First-principles data

Formula & Space group & Functional & Result & experiment \\
\hline
BaS & P6$_{3}$mc & DFT-HSE06 & calculated smallest direct gap 3.582 eV & BaS (NaCl structure, Fm-3m): smallest direct gap = 3.94 eV (2 K, at X) \\
pyrite-type SiO$_{2}$ & - & PET-OMat-S (machine-learned potential) & shear modulus (Hill average) 208.8 GPa; Young's modulus (Hill average) 511.4 GPa; elastic constant C11 611.9 GPa; elastic constant C12 157.7 GPa; elastic constant C44 197.5 GPa; Poisson's ratio (Hill average) 0.224 & SiO2 (amorphous): Young's modulus = 72.4 GPa (fiber); SiO2 (amorphous, glass): shear modulus = 31 GPa; SiO2 (amorphous, vitreous): Poisson's ratio = 0.17 (298 K) \\